Simulation summary

Formula	Space group	System	Functional	Remark	Result
CsCl-type RhAl(110)/3.2 O atoms per nm²/CsCl-type RhAl(110) junction	-	stack given from the bottom upwards, close-packed rows aligned	PBEsol	the same calculation in r2SCAN missed its lab check; an idealized interface; the parted faces rebuild	minimum work of separation 3.37 J/m²
monoclinic ZrO2	P21/c	Ti on Zr's site, charge -2, spin 1, about C1 symmetry, nucleus: O with 3 Zr at 2.12 to 2.18 Å and 1 Ti at 2.35 Å, 2.35 Å from the atom with the most spin	r2SCAN on HSE06 geometries	in a test radical the isotropic part was over 25% off the all-electron value	¹⁷O Fermi contact term -0.65 MHz; electron–nuclear dipolar coupling constant T for ¹⁷O (A∥ = A$_{iso}$ + 2T) 0.80 MHz